First-principles data

Compound & System & Theory & Remark & Eigenvalue of A(²⁹Si) closest to zero [MHz] & ²⁹Si hyperfine parameter A$_{2}$ (principal values ordered by magnitude) [MHz] & ²⁹Si A-tensor eigenvalue of greatest magnitude [MHz] \\
\hline
4H-silicon carbide & S$_{\mathrm{C}}$-S$_{\mathrm{C}}$ associate, 4H polytype, charge +1, spin 1/2, on the hexagonal site of C and the quasi-cubic site of C, about Cs symmetry, nucleus: Si with 3 C at 1.84 to 1.86 Å and 1 S at 2.29 Å, with the most spin & HSE06 & the isotropic part lacks core polarization & -49.2 & -49.2 & -143 \\
silicon (Si) & Te$_{\mathrm{Si}}$-Au$_{\mathrm{Si}}$ associate, charge 0, spin 1/2, about Cs symmetry, nucleus: Si with 4 Si at 2.32 to 2.36 Å, 3.84 Å from the atom with the most spin, mean of 2 alike & HSE06 & the isotropic part lacks core polarization & -15.9 & -16.1 & -23.8 \\